Simulation summary

AsBa3La3P2Se3 (space group Cm, No. 8) by HSE06 → formation energy -1.96 eV/atom